Simulation summary

CuCd2GaTe4 [I-42m] / AFQMC on cohesion (with the RPA's size correction) / AFQMC cohesive energy 2.72 eV atom⁻¹ / correlation fraction of the cohesive energy (E_coh^corr/E_coh) 49 %
rock salt strontium monoselenide / AFQMC on cohesion (with the RPA's size correction) / AFQMC cohesive energy 4.515 eV atom⁻¹ / correlation fraction of the cohesive energy (E_coh^corr/E_coh) 27 %; vs lab value: cohesive energy = 191 kcal/mol (298 K)
CuCd2InS4 [I-42m] / AFQMC on cohesion (with the RPA's size correction) / AFQMC cohesive energy 3.30 eV atom⁻¹ / correlation fraction of the cohesive energy (E_coh^corr/E_coh) 42 %
hexagonal lithium zinc antimonide [P63mc, No. 186] / AFQMC on cohesion (with the RPA's size correction) / AFQMC cohesive energy 2.34 eV atom⁻¹ / correlation fraction of the cohesive energy (E_coh^corr/E_coh) 55 %
CdO [Fm-3m] / AFQMC on cohesion (with the RPA's size correction) / AFQMC cohesive energy 3.22 eV atom⁻¹ / correlation fraction of the cohesive energy (E_coh^corr/E_coh) 54 %; vs lab value: cohesive energy = 148 kcal/mol
KBa2IO6 [Fm-3m, No. 225] / AFQMC on cohesion (with the RPA's size correction) / AFQMC cohesive energy 4.23 eV atom⁻¹ / correlation fraction of the cohesive energy (E_coh^corr/E_coh) 51 %
Ba2Ca2As2O [I4/mmm, No. 139] / AFQMC on cohesion (with the RPA's size correction) / AFQMC cohesive energy 4.19 eV atom⁻¹ / correlation fraction of the cohesive energy (E_coh^corr/E_coh) 37 %
mercuric molybdate [C2/c, No. 15] / AFQMC on cohesion (with the RPA's size correction) / AFQMC cohesive energy 4.508 eV atom⁻¹ / correlation fraction of the cohesive energy (E_coh^corr/E_coh) 64 %
chalcopyrite magnesium silicon arsenide / AFQMC on cohesion (with the RPA's size correction) / AFQMC cohesive energy 3.46 eV atom⁻¹ / correlation fraction of the cohesive energy (E_coh^corr/E_coh) 45.7 %
Ga2GeS [I-42d, No. 122] / AFQMC on cohesion (with the RPA's size correction) / AFQMC cohesive energy 3.61 eV atom⁻¹ / correlation fraction of the cohesive energy (E_coh^corr/E_coh) 44 %
KGe2N3 [Cmc21, No. 36] / AFQMC on cohesion (with the RPA's size correction) / AFQMC cohesive energy 4.187 eV atom⁻¹ / correlation fraction of the cohesive energy (E_coh^corr/E_coh) 52 %
NaCaYCdF8 [I-4m2, No. 119] / AFQMC on cohesion (with the RPA's size correction) / AFQMC cohesive energy 4.93 eV atom⁻¹ / correlation fraction of the cohesive energy (E_coh^corr/E_coh) 24 %
LiAlSe2 [Pna21] / AFQMC on cohesion (with the RPA's size correction) / AFQMC cohesive energy 3.92 eV atom⁻¹ / correlation fraction of the cohesive energy (E_coh^corr/E_coh) 32 %
K2CdZnF6 [Fm-3m, No. 225] / AFQMC on cohesion (with the RPA's size correction) / AFQMC cohesive energy 3.698 eV atom⁻¹ / correlation fraction of the cohesive energy (E_coh^corr/E_coh) 29 %
elemental silicon-I / AFQMC on cohesion (with the RPA's size correction) / AFQMC cohesive energy 4.76 eV atom⁻¹ / correlation fraction of the cohesive energy (E_coh^corr/E_coh) 37 %; vs lab value: cohesive energy = 4.63 eV per atom (0 K)
CsNaZn3O4 [Cm, No. 8] / AFQMC on cohesion (with the RPA's size correction) / AFQMC cohesive energy 3.49 eV atom⁻¹ / correlation fraction of the cohesive energy (E_coh^corr/E_coh) 45 %
K2SrCd2O4 [C2/m, No. 12] / AFQMC on cohesion (with the RPA's size correction) / AFQMC cohesive energy 3.51 eV atom⁻¹ / correlation fraction of the cohesive energy (E_coh^corr/E_coh) 47.4 %
Ni2In-type Rb2S [P63/mmc] / AFQMC on cohesion (with the RPA's size correction) / AFQMC cohesive energy 2.68 eV atom⁻¹ / correlation fraction of the cohesive energy (E_coh^corr/E_coh) 41 %; vs lab value: Rb2S (Fm-3m): cohesive energy = 192 kcal/mol (298 K)
NaBiO2 [C2/c] / AFQMC on cohesion (with the RPA's size correction) / AFQMC cohesive energy 3.76 eV atom⁻¹ / correlation fraction of the cohesive energy (E_coh^corr/E_coh) 57.9 %
lithium niobite [P63/mmc, No. 194] / AFQMC on cohesion (with the RPA's size correction) / AFQMC cohesive energy 6.20 eV atom⁻¹ / correlation fraction of the cohesive energy (E_coh^corr/E_coh) 45 %
AlSI [Pca21] / AFQMC on cohesion (with the RPA's size correction) / AFQMC cohesive energy 3.78 eV atom⁻¹ / correlation fraction of the cohesive energy (E_coh^corr/E_coh) 34 %
double perovskite Ba2YSbO6 / AFQMC on cohesion (with the RPA's size correction) / AFQMC cohesive energy 5.748 eV atom⁻¹ / correlation fraction of the cohesive energy (E_coh^corr/E_coh) 38 %
RbLiS [P4/nmm, No. 129] / AFQMC on cohesion (with the RPA's size correction) / AFQMC cohesive energy 3.24 eV atom⁻¹ / correlation fraction of the cohesive energy (E_coh^corr/E_coh) 34 %
Ba2ZnTeO6 [Fm-3m] / AFQMC on cohesion (with the RPA's size correction) / AFQMC cohesive energy 4.664 eV atom⁻¹ / correlation fraction of the cohesive energy (E_coh^corr/E_coh) 46 %
NaCaIrH6 [F-43m, No. 216] / AFQMC on cohesion (with the RPA's size correction) / AFQMC cohesive energy 3.34 eV atom⁻¹ / correlation fraction of the cohesive energy (E_coh^corr/E_coh) 32 %
MgAl2SiN4 [I-42m, No. 121] / AFQMC on cohesion (with the RPA's size correction) / AFQMC cohesive energy 5.56 eV atom⁻¹ / correlation fraction of the cohesive energy (E_coh^corr/E_coh) 36 %
CdGa2SiAs4 [I-42m, No. 121] / AFQMC on cohesion (with the RPA's size correction) / AFQMC cohesive energy 3.241 eV atom⁻¹ / correlation fraction of the cohesive energy (E_coh^corr/E_coh) 51 %
rubidium aluminate [Fd-3m, No. 227] / AFQMC on cohesion (with the RPA's size correction) / AFQMC cohesive energy 5.28 eV atom⁻¹ / correlation fraction of the cohesive energy (E_coh^corr/E_coh) 31 %
sodium tetrathioarsenate [I-43m, No. 217] / AFQMC on cohesion (with the RPA's size correction) / AFQMC cohesive energy 3.26 eV atom⁻¹ / correlation fraction of the cohesive energy (E_coh^corr/E_coh) 44 %
ZnAlBS4 [I-4] / AFQMC on cohesion (with the RPA's size correction) / AFQMC cohesive energy 4.23 eV atom⁻¹ / correlation fraction of the cohesive energy (E_coh^corr/E_coh) 35 %
matlockite-type SrClF [P4/nmm] / AFQMC on cohesion (with the RPA's size correction) / AFQMC cohesive energy 4.907 eV atom⁻¹ / correlation fraction of the cohesive energy (E_coh^corr/E_coh) 23 %
Be2SnGeP4 [I-4, No. 82] / AFQMC on cohesion (with the RPA's size correction) / AFQMC cohesive energy 3.899 eV atom⁻¹ / correlation fraction of the cohesive energy (E_coh^corr/E_coh) 44 %